Simulation summary

Crystal & Symmetry & Case & Theory & Remark & E_surf [J/m²] \\
\hline
hexagonal moly disilicide(11-20) slab & - & - & r²SCAN & - & 2.18 \\
orthorhombic CsSbTeO6(011) slab & Imma, no. 74 & - & r²SCAN & - & 0.95 \\
Th2Zn17-type Y2Co17(01-11) slab & - & - & r²SCAN & - & 2.21 \\
Mg2Si5N8 & Cc & (001) surface & r²SCAN & may be polar & 2.51 \\
Co6Ge2B & Amm2 & (102) surface & r²SCAN & - & 1.70 \\
Er3Tl & Pnma & (100) surface & r²SCAN & - & 1.12 \\
calcite-type zinc(II) carbonate(10-14) slab & - & - & r²SCAN+rVV10 & - & 0.67 \\
orthorhombic Sc3PtSi3(101) slab & Pnma, no. 62 & - & r²SCAN & - & 1.46 \\
InNb3O9 & P21 & (010) surface & GGA-PBEsol & may be polar & 0.88 \\
tetragonal ordered Hf0.2Zr0.8C(110) slab & I4/mmm, no. 139 & - & r²SCAN & - & 1.74 \\
orthorhombic Nb2AsO6F(103) slab & Imma, no. 74 & - & r²SCAN & perhaps lowered by a distortion & 0.14 \\
rhombohedral ordered GeTe0.25Se0.75(11-20) slab & R3m, no. 160 & - & r²SCAN+rVV10 & - & 0.41 \\